PBE+U run on Mn₇V₂O₁₀ (P1̄, no. 2) (remark: the magnetic order is undecided) finished: net magnetic moment μ = 0.05 Bohr magnetons per atom
r²SCAN run on K2MnI6 (P21/c) finished: net magnetic moment μ = 0.33 Bohr magnetons per atom
r²SCAN run on RbMnFeS3 (Ama2) finished: net magnetic moment μ = 0.00 Bohr magnetons per atom
r2SCAN+D4 run on TiNb2Br6 (P1) finished: net magnetic moment μ = 0.00 Bohr magnetons per atom